crystal; space group; theory; remark; result
Pt3Ni3Zn2; Pmmm; DFT (LDA); -; "density of states N(E) averaged over approximately EF ± 0.2 eV 1.084 states/eV per atom; spin polarization near EF -9.44 %; largest on-site spin moment 0.401 μB"
monoclinic BiHgSb; C2/m; DFT (r2SCAN); doubtful: this method may have relaxed the cell to another structure than the given one; density of states N(E) averaged over approximately EF ± 0.2 eV 0.249 states/eV per atom